Calculated properties

## Th4Cu3AgAs4O4 in I-42m, tetragonal
PBEsol results
density of states within about 0.4 eV of the Fermi level: 0.052 states/eV per atom
energy of mixing from ThCuAsO and ThAgAsO in the P4/nmm structure: 13.15 meV/atom

## ZrTa2NbN4 in P-6m2, hexagonal
HISS results
density of states within about 0.4 eV of the Fermi level: 0.191 states/eV per atom